DFT results

Task: estimate the r2SCANh result for MnAgLiTe2 (Fdd2).
Answer: net magnetization 0.0 Bohr magnetons per atom

Q: What does r2SCAN+D4 give for TiZr2S6 (P-31m)?
A: The net magnetization is 0.0 Bohr magnetons per atom.